Calculated properties

Calculations on HfTaGa (Fmmm) with mBEEF yield a volume of 17.5 Å³ per atom.
Calculations on 3R-tungsten disulfide (+2.4% axial strain in the [11̄00] direction) with rev-vdW-DF2 yield an energy relative to the unstrained cell of 6.689 meV/atom and a uniaxial stress, positive in tension of 5.105 GPa.
Calculations on BeCdGe₂As₄ (I4̄) with rMGGAC yield a calculated band gap of 1.21 eV.
With r²SCAN, we obtain for NaInI4 (I-4) an energy of formation of -1.06 eV per atom.
With N12, we obtain for LuAgSSe (R3̄m) a volume of 21.9 Å³ per atom.
With HSE, we obtain for Ba₃In₂O₅Se (P4/mmm) a calculated band gap of 1.48 eV.
Calculations on TaNb₂TiN₄ (P3m1) (at the lattice parameters of TaNb₂VN₄) with r²SCAN yield a mean distance to the nearest neighbour of 2.183 Å and a mean distance from the Ti site to its 6 nearest neighbours of 2.161 Å.
With RS-DDH, we obtain for K₂OsO₂Br₃Cl (Fmm2) a calculated band gap of 4.59 eV.
Calculations on TaRuCo (P63/mmc) (at 9 GPa) with GGA-PBEsol yield a calculated band gap of 0.00 eV.
With GGA-PBEsol, we obtain for Li₃HF₂ (Immm) a volume of 8.0 Å³ per atom.
With GGA-PBEsol, we obtain for ScPdGa (P6̄m2) an energy of formation of -0.84 eV per atom.
With PET-OMAD-S (machine-learned potential), we obtain for YPdAs (P63mc) a volume of 19.5 Å³ per atom.